Computed values

crystal & case & theory & remark & result \\
\hline
hydroxylated α-cristobalite SiO$_2$(101) (single silanols, 4.9 OH/nm²) & reaction O-SiH2(OH)* + H2O → O-SiH(OH)2* + H2 (co-reactant's ligand exchange; following O-H* + SiH2(NEt2)2 → O-SiH2(NEt2)* + HNEt2 and then O-SiH2(NEt2)* + H2O → O-SiH2(OH)* + HNEt2; the grafted Si is bonded to one O of the surface), 1.63 nm² supercell & r²SCAN+rVV10 & not checked against measurements & E$_{ads}$ before reaction (negative = bound) -0.77 eV; reaction energy with reactants and products at infinite separation -1.29 eV; net energy change for adsorption plus surface reaction, starting from separated reactants and excluding product desorption -1.35 eV; desorption energy E$_{des}$ of the gaseous product 0.06 eV \\
fivefold-coordinated site on ScF$_3$(100) & ligand transfer F* + GaCl3 → Cl* + GaFCl2, which hands Cl to a top Sc atom (originally bonded to 5 F), 1.62 nm² surface cell & RPBE//r²SCAN+rVV10 & not checked against measurements & reactant adsorption energy before reaction (negative means binding) -0.46 eV; ΔE (separated reactants → separated products) 0.65 eV \\
a-HfO$_2$ with 6.7 F/nm² & ligand transfer F* + Ga(CH3)3 → CH3* + GaF(CH3)2, which hands CH3 to a top Hf atom (originally bonded to 5 F and 1 O), 1.19 nm² surface cell & r²SCAN+rVV10 & not checked against measurements; one patch of a glass that a learned potential made; the surface is metastable, as it has a lower form & reactant adsorption energy before reaction (negative means binding) -1.05 eV; ΔE (separated reactants → separated products) 0.94 eV; energy change from the separated reactants to the products as adsorbed, desorption not included -0.66 eV; desorption energy (E$_{des}$) of the gas-phase product 1.59 eV \\
β-Si$_3$N$_4$(0001) with NH$_2$ at 6.0 × 10¹⁴ cm⁻² and NH at 6.0 × 10¹⁴ cm⁻² & reaction Ta-N-H* + TaCl5 → Ta-N-TaCl4* + HCl (next cycle's ligand exchange; following N-H* + TaCl5 → N-TaCl4* + HCl and then N-TaCl4* + NH3 → N-TaCl3(NH2)* + HCl and then N-TaCl3(NH2)* + NH3 → N-TaCl2(NH2)2* + HCl and then N-TaCl2(NH2)2* + NH3 → N-TaCl(NH2)3* + HCl and then N-TaCl(NH2)3* + NH3 → N-Ta(NH2)4* + HCl; the grafted Ta is bonded to one NH of the surface), 1.50 nm² supercell & r²SCAN+rVV10 & not checked against measurements & E$_{ads}$ before reaction (negative = bound) -2.13 eV; reaction energy with reactants and products at infinite separation -1.01 eV; reaction energy at the best site found, after byproduct desorption and relative to the separated reactants -1.12 eV; net energy change for adsorption plus surface reaction, starting from separated reactants and excluding product desorption -1.47 eV; desorption energy E$_{des}$ of the gaseous product 0.45 eV \\
Si(111), with one H on each top Si atom & etch step (*Si)3SiH + NF2(g) → (*Si)3Si• + NHF2(g) (NF2• taking H), 1.15 nm² cell & RPBE//r²SCAN+rVV10 & not checked against measurements & E$_{ads}$ of the reactant (negative if bound) 0.07 eV; ΔE$_{rxn}$ with reactants and products at infinite separation 0.17 eV; energy of reaction from infinitely separated reactants to surface-bound products prior to desorption 0.21 eV; desorption energy of the gas-phase product -0.04 eV \\
2×1-reconstructed Ge(100) with OH and H sharing each dimer and no alternation of the OH side along the row & reaction O-H* + InMe3 → O-InMe2* + CH4 (first ligand exchange), 1.28 nm² surface cell & HSE06-D3(BJ)//r²SCAN+rVV10 & not checked against measurements & reactant adsorption energy (negative if bound) -1.07 eV; energy of the separated products relative to the separated reactants -1.67 eV; E$_{rxn}$ with the gaseous product still adsorbed, relative to the separated reactants -1.88 eV; E$_{des}$ of the gaseous product 0.22 eV \\
(2×1)-reconstructed Si$_{0.5}$Ge$_{0.5}$(100) surface with each dimer atom terminated by one chlorine atom & etch step (*Ge)2SiCl2 + Cl2(g) → (*Ge)SiCl3 + *GeCl (Cl2 breaking the Si-Ge back bond; once the site has reacted with 1 Cl2), site: Si, initial bonds: Cl 2.03 Å, Cl 2.09 Å, Ge 2.37 Å, Ge 2.43 Å, bond broken: 2.43 Å, cell area: 1.22 nm² & HSE06-D3(BJ)//r²SCAN+rVV10 with a ωB97M-V cluster correction & not checked against measurements; includes the strain of a crowded layer; one random arrangement of the alloy & E$_{ads}$ of the reactant (negative if bound) -0.23 eV; energy of reaction (infinitely separated reactants to product) -2.27 eV \\
hydroxylated α-Al$_2$O$_3$(0001) with 15.3 bridging OH/nm² & reaction O-H* + Co(iPr-amd)2 → O-Co(iPr-amd)* + HiPr-amd (first ligand exchange; iPr-amd = N,N'-diisopropylacetamidinato), 1.37 nm² surface cell & rev-vdW-DF2//r²SCAN+rVV10 & not checked against measurements; a bond of the adsorbed molecule has already changed & reactant adsorption energy (negative if bound) -0.94 eV \\
clean GaN(10-10) & reaction AlCl3(g) → AlCl2* + Cl* (dissociative adsorption; AlCl2 goes to the N atom and Cl to the Ga atom) at two top atoms that face each other across a trough (bare Ga and bare N), 1.32 nm² cell & ωB97M-V//r²SCAN+rVV10 & not checked against measurements & reactant adsorption energy (negative if bound) -3.54 eV; E$_{rxn}$ (product vs. separated reactants) -3.40 eV \\